With BEEF-vdW, we obtain for the (100) ordered Sn0.25Ge0.75 surface in C2 (film thickness: 4.2 Å, termination: H) a CBM depth below vacuum of 3.5 eV.
Calculations on a nanosheet of GeBi2Se4 in R-3m (layer number N = 1) with HSE12 yield a CBM depth below vacuum of 4.7 eV.